AlB3N4 [P-43m, #215], +3% uniaxial strain parallel to [111] / PBEsol+D3(BJ) / energy relative to the unstrained cell: 11.95 meV/atom / uniaxial stress, positive in tension: 18.89 GPa